Calculated properties

## ZrInSi2 (space group P4/mmm, No. 123), lattice fixed to that of ZrInAl2
hybrid DFT (HSE06) results
density of states N(E) averaged over approximately EF ± 0.2 eV: 0.484 states/eV per atom

## VMo2AlC2 (space group P63/mmc)
DFT (r2SCAN) results
formation energy from the elements: -0.4 eV/atom

## CoF3 (space group R-3c, No. 167)
WC results
magnetic moment per atom: 0.7 μ_B/atom

## MgPd2Au (space group C2/m, No. 12)
SG4 results
calculated bandgap energy: 0.0 eV